DFT results

When the band of the O-H stretch of hydrogen-bonded OH bonded to Si (one mode per cell) at the reacting site after the step O-MoOCl3* + NH3 → O-MoOCl2(NH2)* + HCl (earlier: MoOCl4 binds at O-H and loses Cl as HCl) on α-cristobalite SiO₂(101) surface with 4.9 single silanol groups per nm² (in-plane cell area of 1.6 nm²) is calculated with GGA-PBEsol (remark: not checked against measurements; the product may have lower forms), the infrared band strength per cell for out-of-plane polarisation is 400 km/mol.